Calculated properties

According to PBEsol ΔSCF on r2SCAN+rVV10 geometries, an F atom (in C5H2F6O2; bonded to C; F-C 1.33 Å; one of 3 alike) of reacted hexafluoroacetylacetone (enol) (inserted into a surface Si-Si bond) on Si(100)-(2×1), with one F on each dimer atom (coverage 0.85 per nm²) (remark: its lab check passed, but had no case like this; other products may be lower) has a F 1s binding energy (referenced to the vacuum level of the adsorbate-free surface, calibrated to one measured line) of 693.64 eV. At the TASK level, a vacancy on the Ga site near the interface of SiO2 and GaN (1-100) (3.4 Å from interface 2 on the GaN side, site with 4 N neighbors) (remark: one site in one model; a broken-symmetry spin state; the same calculation in HSE06 missed its lab check) shows a Hubbard U of the defect level, U_eff, with q = 0 as the middle charge state of 0.91 eV. According to r2SCAN meta-GGA, an O atom (bonded to 1 In and 2 Ga; 3.26 Å from the defect) at an O vacancy holding one H (charge +1; as H on metal; the missing O was bonded to 1 In, 1 Ga and 2 Zn; nearest metals Zn at 1.9 Å, Zn at 2.0 Å, Ga at 2.4 Å, In at 2.4 Å and Zn at 2.9 Å) in amorphous In-Ga-Zn oxide (In:Ga:Zn = 1:3:6) (remark: not checked against measurements; a learned potential made the glass; without the cell's charged background, about 0.2 eV higher per unit of positive charge; with the core hole its sign may differ) has an O 1s binding energy shift in the initial-state approximation, relative to the O mean in the pristine film of 0.44 eV and an O 1s binding energy shift without final-state effects, relative to the same atom in the absence of the defect of 0.22 eV. At the HSE06 ΔSCF level, an O atom (bonded to 2 Si at 1.60 Å with an angle of 156°; 3.2 Å from the defect's centre; 4.6 Å into the amorphous SiO2 from the other interface) at an O dangling bond (backed by one Si) with Cl in place of the O (charge 0; 5.5 Å into the amorphous SiO2 from the interface) in a stack of Si(001)–SiO2 interface model 3 (remark: atoms' shifts narrowly missed their lab check; one small model of the interface) shows an O 1s binding energy shift with respect to the same atom without the defect of -0.38 eV. At the HSE06 on r2SCAN geometries level, an O atom (bonded to 4 Zn; 3.91 Å from the defect) at interstitial H (charge +1; as a hydroxyl; nearest metals Zn at 2.5 Å, Zn at 2.5 Å, Ga at 2.7 Å, Zn at 2.9 Å and Zn at 3.3 Å) in non-crystalline Ga-Zn oxide of metal composition Ga:Zn = 1:5 (remark: such values missed their lab check; a learned potential made the glass) shows a ¹⁷O quadrupolar coupling constant C_Q of 2.43 MHz. At the PBEsol on HSE06 geometries level, interstitial Ir in α-quartz SiO2 (P3221) (charge 0, spin 1/2, about C1 symmetry, nucleus: Si with 4 O at 1.61 to 1.63 Å, 2.67 Å from the atom with the most spin) (remark: the isotropic part lacks core polarization) shows a ²⁹Si a_iso of -4.51 MHz and an A_dip(²⁹Si) (A∥ = A_iso + 2A_dip) of -0.65 MHz. According to optB88-vdW on rev-vdW-DF2 geometries, an ordered monolayer of the phosphonic acid C6H6F9O3P (R-PO(OH)2 → RPO3H* + H*, R = 1H,1H,2H,2H-perfluorohexyl, H* on a surface anion) on bare rutile TiO2(110) (areal density 3.49 nm⁻², 2-molecule supercell) (remark: this kind of calculation missed its lab check; sensitive to the slab's thickness; such changes were mostly too negative; protons moved, so the layer isn't quite the equation's product) has a work function shift ΔΦ on coating (vacuum-level step, excluding band bending) of 0.11 eV. According to r2SCAN-D4//ωB97X-D3(BJ), the gas-phase ion-pair formation e⁻ + HfI(NMe2) → HfI⁻ + NMe2⁺ (rearranged) + e⁻ (remark: not checked against measurements) has a thermochemical threshold E_th(0 K) of 9.13 eV. According to rev-vdW-DF2, Si/Ti-terminated Ti5Si3(0001) with F in a subsurface interstitial position (most stable subsurface site at depths of 2.15 to 4.3 Å, 2.1 F per nm²) has a height of the fluorine atom over the uppermost atoms of the pristine surface of -3.82 angstrom, a nearest F–Ti separation of 2.25 angstrom and a Bader charge of the fluorine atom of -0.87 e. According to PBEsol at r2SCAN's lattice, Ga on Si's site next to Mg on Si's site in 4H-SiC (P63mc) (4H polytype, charge 0, Cs symmetry, local vibrational mode: the 2nd highest of 3, mostly of atoms other than the defect's Mg, in a phonon gap) (remark: its lab check passed, but had no case like this) has a vibrational frequency in the harmonic approximation of 640 1/cm. According to G0W0@ωB97X-D3(BJ)//ωB97X-D3(BJ), gaseous InF3(SMe2) (name: (dimethyl sulfide)trifluoroindium) (remark: not checked against measurements) has an electron binding energy of occupied level 2, numbered downward from the highest with degenerate levels taken together of 13.0 eV, an electron binding energy of occupied level 3, numbered downward from the highest with degenerate levels taken together of 13.2 eV, an electron binding energy of occupied level 4, numbered downward from the highest with degenerate levels taken together of 13.3 eV, an electron binding energy of occupied level 5, numbered downward from the highest with degenerate levels taken together of 13.8 eV, an electron binding energy of occupied level 6, numbered downward from the highest with degenerate levels taken together of 14.1 eV and an electron binding energy of occupied level 7, numbered downward from the highest with degenerate levels taken together of 14.5 eV. According to HSE06 on r2SCAN geometries, Te-substituted AlN (P63mc, N-site dopant fraction 2.78%, dopant concentration 1.3×10²¹ cm⁻³) (neutral dopants repeated periodically, r2SCAN lattice constants of the undoped host, site symmetry m (C_s), SOC neglected) (remark: not checked against measurements; the valence band edge is ill-defined) has a ΔE on doping, lowest split VBM level (minority spin) of -0.248 eV, a spectral weight of the lowest minority-spin level formed by the splitting of the top of the valence band of 66 %, a doping-induced shift of the second-lowest level of the split valence band edge (minority spin) of 0.585 eV and a minority-spin spectral weight carried by the second-lowest level arising from the splitting of the valence band maximum (VBM) of 29 %.